{"formula": "TaAs", "sg": "P-6m2", "xc": "rev-vdW-DF2", "formation energy [eV per atom]": -0.54}